crystal & symmetry & case & functional & remark & result \\
\hline
half-Heusler PbPtHf & F$\bar{4}$3m, cubic & (110) facet, 9.1-Å-thick slab & r²SCAN+SOC & doubtful: it includes the strain energy of another functional's geometry & surface energy 1.61 J/m2 \\
Al$_{2}$InP$_{2}$Sb & P3m1, trigonal & (11$\bar{2}$0) facet, 8.1-Å-thick slab & PBEsol & - & electron affinity 4.22 eV \\
CuNiAl4Ru4 & P4/m & - & LDA & - & density of states within about 0.4 eV of the Fermi level 0.739 states/eV per atom \\
CoCs$_{3}$H$_{6}$ & Fm$\bar{3}$m, cubic & - & PBEsol+DMFT & - & calculated band gap 1.71 eV \\
In$_{4}$AgCuAu & P1, triclinic & - & LDA & doubtful: it includes the strain energy of another functional's geometry & energy of mixing from AuAg2In4 and AuCu2In4 in the C2/m structure 12.75 meV/atom \\
BiSb5Se6Te3 & Cm & sheet, 1 layer & MACE-MPA-0+D3(BJ) (machine-learned potential) & - & formation energy -0.17 eV/atom \\
Pb2CdSe3 & P-3m1 & (10-10) surface, 3.6 Å film & mBEEF & doubtful: it includes the strain energy of another functional's geometry & surface energy 0.32 J/m2 \\
PdScMg$_{2}$ & Cmcm, orthorhombic & Ta$_\text{Sc}$, 1/6 substitution & HSE06 & - & density of states within about 0.4 eV of the Fermi level 0.522 states/eV per atom \\